We ran BEEF-vdW on ZnHgMg2Se4 (P-4m2, #115) and found that its volume is 27.5 Å³/atom.
When Ga4NAs3 (Pmm2, #25) is calculated with r2SCAN, the volume is 19.4 Å³/atom.